Calculated properties

At the r2SCAN level, the (10-10) surface of Ba3FeSb2O6 in P-3m1 (5.0 Å film) (remark: not the ground state) shows a nearest-neighbor distance averaged over all atoms of 2.131 Å, a slab thickness between the outermost nuclei of 4.053 Å and a shortest interatomic distance d_min of 1.859 Å.

At the HSE06+D3 level, a nanosheet of GaSF in Pnnm (number of layers: 4) shows a nearest-neighbor distance averaged over all atoms of 1.940 Å, a thickness d from the bottommost to the topmost atom of 21.68 Å and a mean interlayer distance of 5.796 Å.

At the r2SCAN level, the TiTa5 (100) surface in P21/m (slab thickness = 10.7 Å) shows a nearest-neighbor distance averaged over all atoms of 2.726 Å, a slab thickness between the outermost nuclei of 9.258 Å and a shortest interatomic distance d_min of 2.573 Å.

According to r2SCAN, the TaRu5 (10-10) surface in P-62m (slab thickness = 12.3 Å) has a nearest-neighbor distance averaged over all atoms of 2.610 Å, a slab thickness between the outermost nuclei of 10.88 Å and a shortest interatomic distance d_min of 2.488 Å.

According to PBEsol, the MgGa5 (100) surface in C2/m (slab thickness = 9.1 Å) has a nearest-neighbor distance averaged over all atoms of 2.725 Å, a slab thickness between the outermost nuclei of 7.138 Å and a shortest interatomic distance d_min of 2.654 Å.

At the r2SCAN level, the (11-20) surface of SrPdSb in P-6m2 (6.8 Å film) shows a nearest-neighbor distance averaged over all atoms of 2.833 Å, a slab thickness between the outermost nuclei of 4.830 Å and a shortest interatomic distance d_min of 2.565 Å.

According to r2SCAN, the Sc4SnC2Se (11-20) surface in P-6m2 (slab thickness = 6.8 Å) has a nearest-neighbor distance averaged over all atoms of 2.325 Å, a slab thickness between the outermost nuclei of 6.163 Å and a shortest interatomic distance d_min of 2.118 Å.

According to r2SCAN, the PtAgO2 (001) surface in P2/m (slab thickness = 19.5 Å) has a nearest-neighbor distance averaged over all atoms of 2.045 Å, a slab thickness between the outermost nuclei of 17.97 Å and a shortest interatomic distance d_min of 1.987 Å.